First-principles data

- Mg2FeH6 (space group Fm-3m), start: r²SCAN: G₀W₀@r²SCAN r2SCAN-based G0W0 direct–fundamental gap difference 0.02 eV